DFT results

orthorhombic Sc4BSe3 (space group Cmmm, no. 65) by r2SCAN -> average DOS within approximately ±0.2 eV of the Fermi level 0.283 states/eV per atom
tetragonal Mg3Cu2In (space group P4/mmm, no. 123), -1.5% biaxial strain in the (001) plane by r2SCAN -> average DOS within approximately ±0.2 eV of the Fermi level 0.274 states/eV per atom
trigonal Hf2ZrCN2 (space group P3m1, no. 156), +1.5% uniaxial strain along [11-20] by HSE06 -> average DOS within approximately ±0.2 eV of the Fermi level 0.225 states/eV per atom, ΔE vs. the undeformed cell 3.820 meV per atom, uniaxial stress (+ tensile, − compressive) 6.393 GPa
orthorhombic Ti4Si3Pt (space group Cmmm, no. 65) by PBEsol (remark: doubtful: it relaxed to a cell whose proportions differ from the given one's by over 8%) -> average DOS within approximately ±0.2 eV of the Fermi level 0.658 states/eV per atom, modulus of rigidity (Hill average) 77.46 GPa, Hill-averaged Young's modulus 201.8 GPa, Poisson's ratio νH in the Hill approximation 0.302, vL (polycrystal) 6.309 km s⁻¹, polycrystalline transverse sound velocity 3.357 km s⁻¹
hexagonal MnAu5 (space group P-62m, no. 189), at 6 GPa by LDA -> average DOS within approximately ±0.2 eV of the Fermi level 0.448 states/eV per atom, degree of spin polarisation around EF -31.53 %, highest spin moment of any atom 3.769 Bohr magnetons
rhombohedral ordered Ti0.2Zr0.8 (space group R-3m, no. 166) by PBEsol -> average DOS within approximately ±0.2 eV of the Fermi level 1.855 states/eV per atom, C11 121.5 GPa, C12 87.35 GPa, C13 77.82 GPa, C33 131.9 GPa, C44 6.54 GPa
cubic HfAuCd2 (space group F-43m, no. 216) by HSE06 -> average DOS within approximately ±0.2 eV of the Fermi level 0.351 states/eV per atom, mean magnitude of the group velocity on the Fermi surface 6.994 10⁵ m/s, modulus of rigidity (Hill average) 31.37 GPa, Hill-averaged Young's modulus 86.00 GPa, C11 124.9 GPa, C12 104.0 GPa
trigonal Si3C (space group P-3m1, no. 164) by HSE12s -> average DOS within approximately ±0.2 eV of the Fermi level 0.127 states/eV per atom